Simulation summary

With r²SCAN, we obtain for BaCu<sub>2</sub>N<sub>3</sub>Nb (space group Cmc2<sub>1</sub>) (NM calculation) a formation energy from the elements of -0.58 eV per atom.

Calculations on Co<sub>2</sub>Hf<sub>2</sub>N<sub>5</sub>Nb (space group P1) with r²SCAN yield a largest local moment of 1.91 μ_B, a saturation magnetisation μ_0M_s of 0.00 T and an E(lowest non-FM order) − E(FM) of -34 meV per magnetic atom.

With r²SCAN, we obtain for Au<sub>4</sub>MoO<sub>4</sub> (space group P2/c) a formation energy from the elements of -0.86 eV per atom.

Calculations on MgN<sub>4</sub>Nb<sub>2</sub> (space group R-3m) with r²SCAN yield a crystallographic density D<sub>x</sub> of 6.04 g/cm3, an energy relative to competing phases of 219 meV per atom, a cohesion energy of 5.79 eV per atom and an electronic density of states at the Fermi level N(E<sub>F</sub>) of 0.14 per eV per atom.

With r2SCAN+DMFT at 600 K, we obtain for CrVO3 (space group R3c) a share of the density of states projected onto magnetic ions at the poorer edge of that gap of 80 %.

Calculations on Nb2Rh2B3 (space group Cmcm) with r²SCAN yield a magnetization M of 0.00 μ_B/atom.

Calculations on H<sub>3</sub>Mn<sub>4</sub>O<sub>8</sub> (space group Pm) with r2SCAN+U yield a crystallographic density D<sub>x</sub> of 4.46 g/cm3 and an energy relative to competing phases of 15 meV per atom.

Calculations on P<sub>5</sub>SiTi<sub>2</sub>V (space group C2/m) with r2SCAN+rVV10 yield a formation energy from the elements of -0.61 eV per atom.